{"formula": "Sr₂SnSe₄", "sg": "Ama2", "xc": "r2SCAN+rVV10", "mean Bader basin volume (Sr) [Å³]": 20.2, "mean Bader basin volume (Sn) [Å³]": 19.8, "mean Bader basin volume (Se) [Å³]": 37.4}
{"formula": "Zr₅NiSn₃", "sg": "P6₃/mcm", "xc": "r2SCAN", "mean Bader basin volume (Zr) [Å³]": 16.5, "mean Bader basin volume (Ni) [Å³]": 18.7, "mean Bader basin volume (Sn) [Å³]": 29.4}
{"formula": "Rb₂MgHF₃", "sg": "Immm", "xc": "r2SCAN", "mean Bader basin volume (Rb) [Å³]": 24.7, "mean Bader basin volume (Mg) [Å³]": 5.0, "mean Bader basin volume (H) [Å³]": 12.1, "mean Bader basin volume (F) [Å³]": 15.6}
{"formula": "NbCr", "sg": "Pm-3m", "xc": "r2SCAN", "mean Bader basin volume (Nb) [Å³]": 15.9, "mean Bader basin volume (Cr) [Å³]": 14.1}
{"formula": "Pt₂InS₃", "sg": "P-3m1", "xc": "r2SCAN", "mean Bader basin volume (Pt) [Å³]": 18.5, "mean Bader basin volume (In) [Å³]": 19.9, "mean Bader basin volume (S) [Å³]": 20.0}
{"formula": "YPdPtAl", "sg": "P6₃mc", "xc": "r2SCAN", "mean Bader basin volume (Y) [Å³]": 14.6, "mean Bader basin volume (Pd) [Å³]": 23.2, "mean Bader basin volume (Pt) [Å³]": 28.2, "mean Bader basin volume (Al) [Å³]": 8.7}
{"formula": "Sc₆Ni₅Cu", "sg": "Cmmm", "xc": "r2SCAN", "mean Bader basin volume (Sc) [Å³]": 10.9, "mean Bader basin volume (Ni) [Å³]": 20.7, "mean Bader basin volume (Cu) [Å³]": 20.3}
{"formula": "Pd₅Au", "sg": "C2/m", "xc": "r2SCAN", "mean Bader basin volume (Pd) [Å³]": 15.0, "mean Bader basin volume (Au) [Å³]": 17.0}
{"formula": "Ba2LaIn3", "sg": "Cmmm", "xc": "r2SCAN", "mean Bader basin volume (Ba) [Å³]": 31.0, "mean Bader basin volume (La) [Å³]": 27.5, "mean Bader basin volume (In) [Å³]": 42.2}
{"formula": "Ba2Bi2O2S3", "sg": "C2/m", "xc": "r2SCAN+rVV10", "mean Bader basin volume (Ba) [Å³]": 25.3, "mean Bader basin volume (Bi) [Å³]": 23.1, "mean Bader basin volume (O) [Å³]": 15.1, "mean Bader basin volume (S) [Å³]": 30.9}
{"formula": "monoclinic SmPO₄", "xc": "r2SCAN", "mean Bader basin volume (Sm) [Å³]": 14.7, "mean Bader basin volume (P) [Å³]": 2.7, "mean Bader basin volume (O) [Å³]": 13.5}
{"formula": "Gd₂Co₇B₃", "sg": "P6/mmm", "xc": "r2SCAN", "mean Bader basin volume (Gd) [Å³]": 15.3, "mean Bader basin volume (Co) [Å³]": 12.0, "mean Bader basin volume (B) [Å³]": 8.4}